With HSE06, we obtain for Nb6RhAu [Pm-3, no. 200] a lowest zone-center optical phonon frequency (negative if imaginary) of 58.92 cm-1.
With PET-MAD-S 1.6+D3(BJ) (machine-learned potential), we obtain for CaZn2S2Te [P3m1, no. 156] an elastic modulus C11 of 75.74 GPa, an elastic modulus C12 of 37.80 GPa, an elastic modulus C13 of 35.00 GPa, an elastic modulus C33 of 95.54 GPa and an elastic modulus C44 of -1.89 GPa.